Relaxed structures from a DFT study of the Zn vacancy at the threading screw (c-type) dislocation in ZnO (P63mc)

They can include metastable forms and reference structures, such as a clean host or a free molecule. Learned potentials proposed many of the starting structures, and made any amorphous part.

The defect in the dipole's cell (O336Zn335, charge +2), relaxed in r2SCAN:
671
Lattice="17.7143 -19.567 2.6031 20.9673 19.567 -2.603 0 0 10.4225" pbc="T T T"
O 27.655 12.112 -1.47
O 18.034 12.126 -1.368
O 24.449 12.132 -1.276
O 16.437 14.911 -1.348
O 21.234 12.127 -1.24
O 22.848 14.948 -1.086
O 19.623 14.954 -1.129
Zn 14.746 10.253 -1.028
Zn 27.705 10.239 -0.887
Zn 16.382 7.491 -0.828
Zn 17.995 10.249 -0.765
Zn 16.373 13.005 -0.827
O 21.23 17.754 -0.828
Zn 26.057 7.476 -0.726
Zn 24.457 10.257 -0.687
Zn 26.098 13.041 -0.687
Zn 17.972 4.659 -0.552
Zn 19.596 7.447 -0.639
Zn 22.834 7.452 -0.602
Zn 21.222 10.246 -0.649
Zn 19.612 13.045 -0.619
Zn 22.851 13.045 -0.574
Zn 24.444 4.659 -0.471
Zn 17.986 15.823 -0.501
Zn 21.206 4.664 -0.436
Zn 21.239 15.831 -0.386
Zn 19.589 1.884 -0.197
Zn 25.995 1.887 -0.176
Zn 22.797 1.884 -0.149
O 5.133 4.67 -0.108
Zn 17.92 -0.898 0.122
Zn 21.169 -0.908 0.138
Zn 1.894 0.905 0.094
Zn 5.126 0.897 0.096
Zn 37.33 0.902 0.124
O 8.305 4.799 0.093
Zn 14.585 -0.893 0.196
Zn 24.401 -0.905 0.215
Zn 8.319 0.855 0.193
Zn 34.072 0.893 0.235
O 32.267 1.819 0.202
O 9.766 2.147 0.18
O 34.023 4.622 0.173
O 29.196 -2.051 0.316
Zn 27.589 -0.906 0.45
O 9.994 7.496 0.438
Zn 16.333 -3.675 0.53
Zn 6.734 3.678 0.502
O 11.452 -4.663 0.626
Zn 26.018 -3.693 0.643
O 11.647 4.672 0.618
O 11.597 10.315 0.604
O 30.812 4.658 0.743
O 30.922 -4.632 0.804
Zn 11.533 1.549 0.764
O 13.21 7.496 0.811
Zn 13.127 -3.602 0.865
Zn 32.514 3.699 0.946
Zn 9.828 3.94 0.934
Zn 8.284 6.6 0.869
Zn 27.612 -6.524 1.005
O 29.241 7.438 0.956
O 14.8 10.306 0.953
O 8.284 -4.624 1.101
O 13.441 2.007 1.093
O 27.634 10.234 1.094
Zn 29.149 -3.836 1.157
O 9.961 -1.719 1.212
Zn 30.743 -1.383 1.158
O 14.828 4.712 1.159
Zn 11.534 6.545 1.238
O 16.418 7.486 1.151
O 18.017 10.278 1.214
O 16.408 13.087 1.153
Zn 11.567 -6.512 1.252
O 32.578 -1.91 1.274
O 27.614 4.657 1.293
O 19.606 7.439 1.341
O 26.019 7.444 1.254
O 21.218 10.264 1.331
O 24.425 10.269 1.293
O 26.042 13.085 1.296
Zn 9.957 -9.335 1.4
Zn 30.845 -6.528 1.401
O 5.107 -4.621 1.417
O 29.225 1.91 1.365
O 17.985 4.617 1.429
Zn 30.928 6.526 1.384
O 22.819 7.438 1.378
Zn 13.127 9.358 1.418
O 19.619 13.091 1.361
O 22.828 13.084 1.405
Zn 9.977 -3.695 1.517
Zn 30.992 1.158 1.451
O 21.208 4.616 1.545
O 24.433 4.612 1.51
O 18.01 15.901 1.483
Zn 8.357 -6.517 1.628
O 6.718 -1.814 1.586
Zn 29.308 9.318 1.569
Zn 14.722 12.155 1.593
O 21.227 15.891 1.594
Zn 32.467 -3.821 1.735
O 3.505 -1.812 1.746
O 35.687 -1.801 1.717
O 16.344 1.774 1.687
Zn 13.139 3.836 1.671
Zn 29.327 3.858 1.745
Zn 14.743 6.598 1.679
Zn 16.354 9.359 1.735
O 19.583 1.808 1.786
O 22.832 1.81 1.832
O 26.081 1.813 1.795
Zn 27.683 6.573 1.798
Zn 26.058 9.326 1.844
Zn 27.671 12.081 1.77
Zn 17.958 6.524 1.932
Zn 19.592 9.319 1.922
Zn 17.986 12.121 1.873
Zn 16.38 14.881 1.887
Zn 6.768 -3.742 2.014
Zn 16.321 3.726 2.018
Zn 21.201 6.525 2.049
Zn 24.44 6.526 2.008
Zn 22.83 9.323 1.962
Zn 21.219 12.117 1.993
Zn 24.457 12.125 1.96
O 17.917 -0.995 2.107
O 21.193 -0.98 2.122
O 1.895 0.978 2.077
O 5.147 0.988 2.085
O 37.332 0.971 2.107
Zn 19.611 14.907 2.108
Zn 22.848 14.908 2.148
Zn 3.519 -3.736 2.183
O 14.556 -1.05 2.23
O 24.461 -0.972 2.197
O 8.363 1.017 2.195
O 34.087 0.961 2.21
Zn 19.566 3.736 2.215
Zn 26.069 3.761 2.163
Zn 8.268 -0.92 2.282
Zn 11.062 -0.64 2.269
Zn 14.617 0.959 2.301
Zn 22.817 3.74 2.258
O 19.59 -14.913 2.437
O 19.571 -3.76 2.391
O 22.837 -3.745 2.439
Zn 5.135 -0.953 2.444
Zn 34.009 -1.014 2.373
O 27.703 -0.934 2.41
Zn 21.245 17.689 2.404
O 16.322 -14.925 2.533
O 16.317 -3.764 2.51
Zn 1.899 -0.951 2.492
Zn 37.326 -0.965 2.486
Zn 17.943 0.944 2.481
Zn 21.188 0.949 2.537
Zn 27.735 1.02 2.473
O 6.757 3.77 2.494
O 17.959 -12.141 2.632
O 21.213 -12.113 2.606
O 19.584 -9.332 2.648
O 17.957 -6.546 2.62
O 21.206 -6.527 2.58
O 26.106 -3.709 2.628
Zn 24.445 0.965 2.568
O 24.434 -12.044 2.734
O 22.826 -9.291 2.691
O 24.469 -6.504 2.7
O 30.698 -0.23 2.727
O 11.543 1.123 2.704
O 14.701 -12.153 2.812
O 16.339 -9.367 2.757
O 14.722 -6.591 2.821
Zn 19.548 -1.838 2.827
Zn 3.523 1.836 2.806
O 8.352 6.592 2.845
O 26.091 -9.265 2.893
O 13.077 -3.81 2.853
Zn 16.28 -1.816 2.864
Zn 22.802 -1.825 2.877
Zn 6.732 1.838 2.915
Zn 35.78 1.796 2.931
O 32.409 3.687 2.922
O 9.953 3.867 2.886
Zn 17.985 -15.88 3.012
Zn 21.22 -15.878 2.991
O 13.103 -9.342 3.024
O 27.72 -6.423 2.986
Zn 26.043 -1.787 3.039
Zn 17.962 -4.639 3.134
Zn 21.19 -4.627 3.094
O 29.365 -3.526 3.1
Zn 5.108 4.649 3.112
Zn 14.75 -15.889 3.173
Zn 19.603 -13.081 3.183
Zn 22.824 -13.065 3.234
O 11.483 -12.137 3.15
Zn 19.591 -7.45 3.241
O 11.492 -6.525 3.233
Zn 24.432 -4.607 3.207
Zn 9.822 1.934 3.222
O 11.599 6.52 3.22
Zn 16.372 -13.089 3.284
Zn 17.992 -10.284 3.305
Zn 21.208 -10.257 3.274
Zn 22.813 -7.417 3.284
Zn 14.771 -4.69 3.323
Zn 32.851 1.853 3.347
Zn 24.42 -10.197 3.403
O 9.887 -9.33 3.38
Zn 16.386 -7.486 3.355
O 30.918 -6.417 3.381
Zn 13.191 -1.947 3.416
Zn 29.33 -1.548 3.427
Zn 8.257 4.702 3.398
O 30.849 6.447 3.367
O 13.198 9.327 3.398
Zn 13.154 -13.104 3.543
Zn 14.766 -10.291 3.489
Zn 26.049 -7.389 3.482
Zn 27.661 -4.53 3.529
O 9.771 -3.842 3.487
Zn 34.121 4.606 3.457
O 8.255 -6.557 3.61
O 13.138 3.595 3.641
O 29.248 9.273 3.551
O 14.8 12.157 3.572
Zn 27.642 -10.21 3.671
Zn 13.168 -7.468 3.652
O 32.544 -3.632 3.722
O 29.252 3.657 3.724
O 14.782 6.477 3.654
Zn 9.924 7.475 3.655
O 16.398 9.313 3.714
O 27.633 12.087 3.749
Zn 11.561 -10.271 3.809
Zn 29.24 -7.392 3.813
Zn 11.546 -4.636 3.824
O 27.643 6.474 3.775
O 26.032 9.29 3.822
Zn 11.534 10.293 3.836
Zn 11.475 4.659 3.87
O 17.994 6.476 3.911
O 19.611 9.304 3.901
O 22.828 9.301 3.941
O 18.005 12.144 3.851
O 24.442 12.13 3.939
O 16.378 14.999 3.864
Zn 9.954 -7.464 4.026
Zn 30.805 -4.57 4.008
O 6.686 -3.649 4.005
O 11.351 -1.376 3.981
O 16.368 3.651 3.997
Zn 30.985 4.609 4.002
O 21.214 6.484 4.027
O 24.43 6.468 3.988
O 21.222 12.131 3.973
O 26.053 3.656 4.143
Zn 13.117 7.463 4.058
O 19.602 14.965 4.089
O 22.841 14.953 4.129
O 3.473 -3.674 4.164
O 19.591 3.68 4.193
O 22.824 3.678 4.236
Zn 29.325 7.426 4.192
Zn 14.741 10.272 4.182
O 8.19 -0.786 4.263
O 14.609 0.839 4.302
Zn 14.682 4.621 4.349
Zn 27.694 10.216 4.338
Zn 8.28 -4.766 4.383
Zn 9.563 -2.144 4.354
O 5.072 -0.87 4.425
O 34.127 -0.864 4.368
Zn 12.766 1.734 4.361
Zn 16.341 7.448 4.377
Zn 17.971 10.253 4.442
Zn 16.353 13.068 4.377
O 21.218 17.762 4.386
O 1.873 -0.882 4.473
O 37.344 -0.879 4.469
O 17.937 0.889 4.458
O 21.201 0.897 4.516
O 24.463 0.895 4.548
O 27.739 0.902 4.496
Zn 27.691 4.673 4.517
Zn 26.063 7.446 4.486
Zn 24.454 10.252 4.525
Zn 26.09 13.048 4.528
Zn 5.114 -4.654 4.644
Zn 29.332 1.976 4.579
Zn 19.577 7.445 4.569
Zn 22.827 7.449 4.611
Zn 21.212 10.246 4.564
Zn 19.598 13.049 4.595
Zn 22.843 13.045 4.639
Zn 32.688 -2.051 4.74
Zn 17.93 4.645 4.661
Zn 17.967 15.847 4.711
O 19.594 -1.879 4.81
O 3.534 1.886 4.788
Zn 16.234 1.857 4.813
Zn 21.192 4.658 4.774
Zn 24.447 4.654 4.75
Zn 21.228 15.835 4.826
Zn 6.69 -1.867 4.91
O 16.347 -1.885 4.853
O 22.865 -1.866 4.86
Zn 35.747 -1.885 4.922
O 35.684 1.847 4.909
O 6.829 1.876 4.901
O 17.957 -15.816 4.994
O 21.22 -15.807 4.974
Zn 3.493 -1.877 4.986
O 26.169 -1.828 5.028
Zn 19.548 1.876 5.001
Zn 22.814 1.878 5.046
Zn 26.088 1.883 5.01
O 17.961 -4.664 5.115
O 21.223 -4.646 5.075
O 5.156 4.66 5.096
O 14.683 -15.84 5.16
O 19.594 -13.035 5.164
O 22.844 -13.009 5.217
O 19.594 -7.449 5.221
O 24.504 -4.62 5.19
O 32.469 1.778 5.156
O 10.155 1.901 5.153
O 16.331 -13.054 5.266
O 17.977 -10.271 5.284
O 21.221 -10.228 5.255
O 16.371 -7.515 5.335
O 22.853 -7.414 5.263
O 14.786 -4.792 5.304
Zn 17.968 -0.893 5.328
Zn 21.206 -0.9 5.348
Zn 1.912 0.911 5.311
Zn 5.167 0.902 5.314
Zn 18.007 -17.737 5.426
O 24.469 -10.187 5.382
O 13.325 -2.14 5.392
O 29.584 -1.655 5.414
Zn 14.773 -0.85 5.41
Zn 24.461 -0.884 5.426
Zn 8.505 0.896 5.4
Zn 37.356 0.893 5.361
O 33.964 4.57 5.432
O 8.412 4.673 5.368
O 13.088 -13.087 5.528
O 14.714 -10.283 5.472
O 26.121 -7.387 5.461
O 27.797 -4.546 5.501
Zn 34.114 0.834 5.503
O 27.707 -10.212 5.649
O 13.094 -7.485 5.636
Zn 19.586 -3.686 5.623
Zn 27.761 -0.842 5.559
O 10.006 7.476 5.635
Zn 19.599 -14.938 5.669
Zn 16.356 -3.674 5.721
Zn 22.826 -3.681 5.663
Zn 6.75 3.676 5.733
Zn 16.362 -14.955 5.762
Zn 21.204 -12.113 5.837
O 11.488 -10.294 5.79
O 29.333 -7.401 5.79
Zn 17.98 -6.499 5.846
Zn 21.202 -6.483 5.812
O 11.442 -4.664 5.822
O 11.637 4.665 5.843
O 11.598 10.288 5.816
Zn 17.985 -12.149 5.865
Zn 19.592 -9.309 5.879
Zn 22.809 -9.277 5.926
Zn 24.438 -6.465 5.929
Zn 26.066 -3.648 5.858
Zn 24.404 -12.068 5.977
Zn 16.383 -9.364 5.996
O 9.875 -7.486 6.009
O 30.958 -4.569 5.983
Zn 11.556 -1.546 5.973
O 30.806 4.573 5.985
O 13.2 7.471 6.035
Zn 14.761 -12.158 6.051
Zn 26.045 -9.26 6.119
Zn 14.805 -6.595 6.073
Zn 13.261 -3.935 6.143
Zn 9.961 3.602 6.077
Zn 8.335 6.512 6.062
Zn 27.67 -6.42 6.197
Zn 29.308 -3.509 6.237
O 30.204 1.383 6.163
Zn 32.451 3.45 6.175
O 29.251 7.426 6.171
O 14.802 10.291 6.161
Zn 13.161 -9.347 6.258
O 9.647 -2.001 6.299
O 14.805 4.628 6.323
O 27.654 10.262 6.316
Zn 11.566 -12.152 6.387
Zn 11.553 -6.538 6.438
O 8.258 -4.705 6.359
O 13.129 1.722 6.431
O 16.402 7.46 6.354
O 18.014 10.271 6.42
O 16.416 13.089 6.354
Zn 30.827 -0.489 6.474
O 27.627 4.631 6.497
Zn 11.521 6.513 6.473
O 19.607 7.443 6.549
O 26.027 7.449 6.463
O 21.223 10.267 6.542
O 24.434 10.274 6.503
O 26.06 13.096 6.507
Zn 9.956 -9.348 6.613
Zn 30.847 -6.452 6.611
O 5.1 -4.613 6.624
O 32.416 -1.68 6.612
O 17.983 4.626 6.645
Zn 30.928 6.471 6.581
O 22.827 7.439 6.59
Zn 13.134 9.337 6.626
O 19.622 13.095 6.573
O 22.837 13.087 6.617
Zn 13.111 3.699 6.736
O 24.447 4.604 6.732
O 18.013 15.922 6.692
O 16.371 1.818 6.811
O 21.211 4.622 6.755
Zn 29.315 9.311 6.782
Zn 14.738 12.141 6.792
O 21.237 15.892 6.803
Zn 8.341 -6.591 6.878
Zn 9.946 -3.831 6.875
O 6.742 -1.769 6.883
O 35.672 -1.774 6.909
Zn 14.733 6.521 6.85
Zn 16.353 9.334 6.934
Zn 32.404 -3.694 6.983
O 3.503 -1.804 6.969
O 19.581 1.816 6.983
O 22.812 1.81 7.029
O 26.042 1.765 7.002
O 29.027 1.855 6.972
Zn 29.318 3.815 7.011
Zn 27.684 6.553 6.99
Zn 26.074 9.338 7.049
Zn 17.958 6.532 7.139
Zn 19.594 9.323 7.129
Zn 17.988 12.117 7.075
Zn 16.39 14.887 7.096
Zn 6.763 -3.721 7.215
Zn 16.321 3.747 7.238
Zn 24.45 6.524 7.217
Zn 22.838 9.327 7.17
Zn 21.226 12.122 7.202
Zn 24.474 12.133 7.166
O 17.95 -0.985 7.316
O 21.211 -0.98 7.331
O 1.892 0.984 7.293
O 5.17 1 7.298
O 37.296 0.985 7.343
Zn 21.204 6.53 7.256
Zn 19.613 14.916 7.313
O 17.98 -17.685 7.407
Zn 3.515 -3.731 7.402
O 14.73 -1.015 7.412
O 24.485 -0.992 7.41
O 8.534 1.055 7.434
Zn 19.569 3.741 7.416
Zn 26.08 3.722 7.361
Zn 22.864 14.915 7.355
Zn 8.467 -0.954 7.504
Zn 12.027 0.64 7.483
Zn 14.819 0.923 7.501
O 33.997 1.051 7.486
Zn 22.817 3.738 7.462
O 19.592 -14.917 7.649
O 19.583 -3.76 7.604
O 22.841 -3.757 7.643
O 27.81 -1.11 7.581
Zn 34.065 -0.905 7.583
Zn 21.26 17.691 7.614
O 16.303 -14.938 7.742
O 16.333 -3.767 7.712
Zn 37.319 -0.953 7.71
Zn 1.892 -0.945 7.708
Zn 5.139 -0.939 7.671
Zn 21.175 0.95 7.743
Zn 17.949 0.956 7.676
O 6.768 3.767 7.713
O 17.951 -12.152 7.845
O 21.219 -12.126 7.817
O 17.958 -6.558 7.828
O 21.207 -6.539 7.791
O 26.096 -3.768 7.834
Zn 27.528 0.798 7.764
Zn 24.392 0.947 7.776
O 19.583 -9.343 7.859
O 22.834 -9.319 7.903
O 24.461 -6.53 7.907
O 11.548 -1.124 7.915
O 14.68 -12.173 8.032
O 24.469 -12.099 7.954
O 16.332 -9.378 7.975
O 14.737 -6.589 8.05
Zn 19.572 -1.837 8.044
Zn 3.534 1.841 8.009
O 8.362 6.591 8.037
O 26.088 -9.298 8.097
O 13.138 -3.864 8.095
Zn 16.36 -1.836 8.137
Zn 22.812 -1.84 8.085
Zn 6.806 1.819 8.063
Zn 35.702 1.819 8.142
O 10.011 3.812 8.066
Zn 17.978 -15.877 8.223
Zn 21.23 -15.874 8.202
O 13.097 -9.348 8.236
O 27.711 -6.495 8.175
O 29.367 -3.675 8.229
Zn 26.049 -1.854 8.229
O 32.374 3.568 8.196
Zn 17.977 -4.651 8.334
Zn 21.197 -4.638 8.305
O 30.986 0.29 8.341
Zn 5.119 4.635 8.333
Zn 14.724 -15.917 8.377
Zn 19.601 -13.085 8.397
Zn 22.831 -13.078 8.45
O 11.472 -12.151 8.365
O 11.49 -6.515 8.42
Zn 24.42 -4.636 8.425
Zn 13.27 -1.932 8.435
Zn 16.36 -13.102 8.498
Zn 17.99 -10.294 8.52
Zn 21.208 -10.269 8.486
Zn 19.593 -7.461 8.452
Zn 22.811 -7.442 8.493
Zn 8.314 4.688 8.534
O 11.594 6.527 8.454
Zn 24.429 -10.241 8.608
O 9.888 -9.318 8.593
Zn 16.396 -7.501 8.581
O 30.919 -6.448 8.595
Zn 14.831 -4.7 8.609
Zn 32.4 1.659 8.56
Zn 9.899 1.949 8.627
Zn 34.078 4.547 8.602
O 30.847 6.445 8.564
O 13.198 9.332 8.607
Zn 14.755 -10.307 8.705
Zn 26.039 -7.424 8.683
Zn 27.665 -4.609 8.689
O 13.316 3.845 8.707
Zn 13.13 -13.149 8.761
O 9.951 -3.592 8.844
Zn 29.228 -1.824 8.774
O 14.831 6.56 8.832
O 29.255 9.279 8.761
O 14.81 12.132 8.775
Zn 27.642 -10.237 8.878
Zn 13.164 -7.47 8.854
O 8.306 -6.471 8.854
O 32.547 -3.674 8.939
Zn 9.916 7.463 8.876
O 16.418 9.337 8.916
Zn 11.554 -10.283 9.024
Zn 29.242 -7.419 9.021
O 29.198 3.721 8.998
Zn 11.54 4.637 9.042
O 27.63 6.511 8.97
O 26.038 9.312 9.027
Zn 11.524 10.264 9.045
Zn 11.613 -4.654 9.075
O 18.011 6.485 9.122
O 19.627 9.299 9.109
O 22.836 9.301 9.149
Zn 30.815 -4.609 9.243
O 6.722 -3.647 9.194
O 11.738 1.373 9.195
O 16.402 3.653 9.23
Zn 30.966 4.604 9.186
O 21.225 6.484 9.235
O 24.437 6.473 9.197
Zn 13.132 7.466 9.249
Zn 9.97 -7.455 9.257
O 30.947 -0.854 9.291
O 26.049 3.641 9.348
O 3.499 -3.676 9.38
O 19.614 3.677 9.398
O 22.828 3.673 9.442
Zn 29.328 7.43 9.395
O 8.482 -0.833 9.505
O 14.9 0.789 9.483
Zn 6.746 -7.438 9.579
Zn 8.406 -4.615 9.55
Zn 10.321 -1.729 9.565
O 5.158 -0.884 9.649
O 34.179 -0.788 9.578
Zn 13.525 2.145 9.57
Zn 14.805 4.769 9.606
Zn 32.644 -1.924 9.708
O 1.902 -0.892 9.687
O 37.35 -0.881 9.688
O 27.595 0.77 9.74
O 18.014 0.875 9.656
O 21.211 0.884 9.723
Zn 27.635 4.74 9.742
O 24.415 0.873 9.755
Zn 5.158 -4.639 9.856
Zn 28.985 2.063 9.853
Zn 6.857 -1.852 10.011
O 19.553 -1.885 10.026
O 3.508 1.886 9.991
O 16.262 -1.874 10.122
O 22.814 -1.886 10.065
O 6.749 1.891 10.053
Zn 16.395 1.873 10.136
O 35.653 1.886 10.129
O 17.958 -15.81 10.203
O 21.225 -15.802 10.182
Zn 3.547 -1.873 10.186
O 26.062 -1.895 10.207
Zn 35.738 -1.874 10.161
O 17.926 -4.663 10.319
O 21.192 -4.655 10.286
O 14.697 -15.823 10.357
O 19.587 -13.031 10.375
O 22.837 -13.023 10.429
O 19.571 -7.449 10.432
O 24.451 -4.653 10.405
O 12.94 -1.9 10.366
O 16.329 -13.048 10.477
O 17.958 -10.256 10.497
O 21.205 -10.235 10.465
O 22.825 -7.431 10.472
Zn 17.992 -17.731 10.633
O 24.448 -10.211 10.586
O 16.326 -7.477 10.558
O 14.675 -4.674 10.579
O 13.073 -13.112 10.743
O 14.704 -10.286 10.685
O 26.07 -7.444 10.665
O 27.678 -4.694 10.675
O 13.079 -7.477 10.834
Zn 19.559 -3.693 10.833
Zn 19.601 -14.936 10.878
O 27.694 -10.227 10.86
Zn 22.793 -3.692 10.88
Zn 16.362 -14.95 10.971
Zn 21.202 -12.119 11.048
O 11.487 -10.292 11.003
O 29.309 -7.432 11.005
Zn 21.183 -6.49 11.023
Zn 17.977 -12.138 11.074
Zn 19.581 -9.309 11.091
Zn 22.797 -9.292 11.135
Zn 17.961 -6.496 11.063
Zn 24.41 -6.492 11.142
Zn 24.407 -12.093 11.176
Zn 16.361 -9.339 11.202
O 9.888 -7.469 11.233
Zn 14.743 -12.169 11.252
Zn 26.02 -9.303 11.333
Zn 14.75 -6.515 11.268
Zn 13.158 -9.334 11.466
Zn 11.561 -12.155 11.591
O 17.967 -17.684 12.614
